Calculated properties

At the PBEsol level, a neutral vacant zinc site (site 1 of 2) in ordered Mg0.5Zn0.5O [P3m1, No. 156] (32-site supercell) shows an average nearest-neighbor outward relaxation at the defect site of 0.201 Å and a maximum host-atom displacement of 0.375 Å. At the r2SCAN level, neutral silver on the selenium site in chalcopyrite InAgSe2 [I-42d, No. 122] (32-site supercell) shows an average nearest-neighbor outward relaxation at the defect site of 0.085 Å and a maximum host-atom displacement of 0.518 Å. According to PBEsol, a neutral Te vacancy (site 2 of 5) in Bi4P2Te5Se [P3m1] (36-atom cell) has an average nearest-neighbor outward relaxation at the defect site of -0.211 Å and a maximum host-atom displacement of 0.239 Å. According to r2SCAN, neutral sodium on the niobium site in KNaSbNbO6 [F-43m, No. 216] (40-site supercell) has an average nearest-neighbor outward relaxation at the defect site of 0.096 Å and a maximum host-atom displacement of 0.345 Å. At the r2SCAN level, neutral copper on the chromium site in CrCuS2 [R3m, No. 160] (28-site supercell) shows an average nearest-neighbor outward relaxation at the defect site of 0.026 Å and a maximum host-atom displacement of 0.168 Å. According to r2SCAN, a neutral vacant gallium site in GaInS3 [R3c, No. 161] (40-site supercell) has an average nearest-neighbor outward relaxation at the defect site of 0.116 Å and a maximum host-atom displacement of 0.234 Å. According to PBE+D3(BJ), neutral selenium on the tungsten site in WTaS2Se2 [P3m1, No. 156] (24-site supercell) has an average nearest-neighbor outward relaxation at the defect site of 0.101 Å and a maximum host-atom displacement of 0.190 Å. According to PBE, a neutral vacant nitrogen site in zinc-blende AlN (32-site supercell) has an average nearest-neighbor outward relaxation at the defect site of 0.013 Å and a maximum host-atom displacement of 0.013 Å. At the PBEsol level, a neutral vacant antimony site (site 2 of 5) in ordered In0.2Ga0.8Sb [Cm, No. 8] (30-site supercell) shows an average nearest-neighbor outward relaxation at the defect site of -0.491 Å and a maximum host-atom displacement of 0.789 Å. At the PBEsol level, neutral gallium on the gold site (next to 8 Ga) in ordered AuGa1.75Al0.25 [Amm2, No. 38] (24-site supercell) shows an average nearest-neighbor outward relaxation at the defect site of 0.025 Å and a maximum host-atom displacement of 0.045 Å. According to PBE, a neutral vacant lithium site in zabuyelite (Li2CO3) [C2/c, No. 15] (36-site supercell) has an average nearest-neighbor outward relaxation at the defect site of 0.161 Å and a maximum host-atom displacement of 0.195 Å. According to PBEsol, a neutral Al vacancy (next to 4 Al, 6 Ta and 2 Ti) in TiTaAl2 [Amm2] (24-atom cell) has an average nearest-neighbor outward relaxation at the defect site of -0.024 Å and a maximum host-atom displacement of 0.054 Å.